{"compound": "BeCuAgGeTe₄", "space_group": "I4̄, No. 82", "method": "DFT (r2SCAN)", "computed band-gap energy [eV]": 0.00}
{"compound": "Fr2Mn2BrCl5", "space_group": "Amm2", "method": "hybrid DFT (HSE06)", "remark": "not the ground state", "computed band-gap energy [eV]": 4.25}
{"compound": "Ca₃VO₄", "space_group": "P2/c, No. 13", "method": "hybrid DFT (HSE06)", "computed band-gap energy [eV]": 3.29}
{"compound": "NaBrF₂", "space_group": "P6₃/mmc, No. 194", "method": "AM05", "computed band-gap energy [eV]": 1.59}